At the DFT-r2SCAN level, Pd₈Ti₂As (Immm) shows a mean interband ε2 from 800 to 2500 nm of 30. At the DFT-r2SCAN level, Nb₂CaF₁₁ (Ibam) shows a magnetisation of 0.059 T and a spin polarisation at Fermi level of 100 %. At the DFT-r2SCAN level, CaMoB3 (P21/m) shows a states at the Fermi level of 0.24 per eV per atom. According to DFT-r2SCAN, ZnCu₂Ni₄ (C2/m) has an energy of formation of -0.03 eV per atom. At the r²SCAN+rVV10 level, Ba₄As₂Te (I4₁/amd) shows a bulk over shear modulus of 2.49, a longitudinal sound speed of 2.77 km/s, a transverse sound speed of 1.41 km/s, a mean sound speed of 1.58 km/s, a Debye temperature of 135 K and a minimum lattice thermal conductivity of 0.25 W/(m K). According to DFT-r2SCAN, ErAu4 (I4/m) has a permittivity at 633 nm (ε1) of -5.7 and a permittivity at 633 nm (ε2) of 22. At the r²SCAN+rVV10 level, Y3MgIn3Te8 (R-3m) shows a mean interband ε2 from 800 to 2500 nm of 4.1. According to DFT-r2SCAN, Zn₈Au₃Cu (Fmmm) has an electrons per atom (filled shells, Cu 3d) of 9.8, a band centre from the Fermi level (filled shells, Cu 3d) of -3.19 eV, an electrons per atom (filled shells, Au 5d) of 9.8, a band centre from the Fermi level (filled shells, Au 5d) of -5.03 eV, an electrons per atom (filled shells, Zn 3d) of 10 and a band centre from the Fermi level (filled shells, Zn 3d) of -7.53 eV. At the DFT-r2SCAN level, Ga₂SrP₂ (P6₃/mmc) shows an energy above hull of 12 meV/atom, a cohesive energy of 3.64 eV/atom and a density of 4.29 g/cm³. At the r²SCAN+rVV10 level, Y8Ge3SbTe4 (R-3m) shows an interband ε2 (3 eV) of 8.1 and an interband ε2 (5 eV) of 11. According to r²SCAN+rVV10, Rh₂Ba₂Sb (C2/c) has a bulk modulus of 64 GPa. At the DFT-r2SCAN level, NaPd3H2 (Cmmm) shows a plasma frequency of 4.42 eV, a rms Fermi velocity of 6.00 ×10⁵ m/s, a resistivity times mean free path of 15.8 ×10⁻¹⁶ Ω m², a lowest plasma frequency of 3.49 eV, a highest plasma frequency of 5.46 eV and a resistivity times mean free path along best axis of 10.3 ×10⁻¹⁶ Ω m². According to r²SCAN+rVV10, CuCeNaCl₆ (C2/c) has a site moments (Ce) of 0.68 μB and a site moments (Cu) of -0.45 μB. According to r²SCAN+rVV10, W₂TiTe₂Se₄ (P3m1) has a states at Fermi level with spin-orbit coupling of 0.24 per eV per atom. At the r²SCAN+rVV10 level, Cs2Y2PaS6 (C2/m) shows a sizes of spin moments (with spin-orbit coupling, Pa) of 0.82 μB and a net spin moment (with spin-orbit coupling) of 0.93 μB per formula unit. According to DFT-r2SCAN, BiCuHfS4 (Imma) has a shear modulus of 33.4 GPa, a Young's modulus of 86.4 GPa, a Poisson ratio of 0.29, a density of 6.21 g/cm³, a hydrostatic bulk modulus of 69.2 GPa and a universal anisotropy index of 0.24. At the DFT-r2SCAN level, PdZnInGa (Cm) shows a width of hyperbolic range of 0.00 eV and a mean interband ε2 from 800 to 2500 nm of 32. At the DFT-r2SCAN level, Al₂Ga₅Zn₄ (C2/m) shows a volume of 17.1 Å³ per atom. According to r²SCAN+rVV10, PaAcSr₂P₄ (P2/m) has a mean electron mass of 0.46 electron masses. At the r²SCAN+U level, FeGdBa₂O₆ (Fm-3m) shows an electrons per atom (filled shells, Fe 3d) of 5.6, a band centre from the valence band top (filled shells, Fe 3d) of -5.41 eV, an electrons per atom (filled shells, O 2p) of 5.0 and a band centre from the valence band top (filled shells, O 2p) of -1.85 eV. According to r²SCAN+rVV10, BaSiS₃ (C2/c) has a mean electron mass of 1.40 electron masses. At the DFT-r2SCAN level, FePt12Cu3 (P4/mmm) shows a mean Bader charge (Fe) of 1.07 e, a mean Bader charge (Pt) of -0.21 e and a mean Bader charge (Cu) of 0.50 e. At the DFT-HSE06 level, EuSbO₂Br (Cmcm) shows a computed least direct gap of 2.34 eV. According to DFT-r2SCAN, orthorhombic perovskite TiCdO₃ (Pnma) has a mean electron mass of 1.10 electron masses.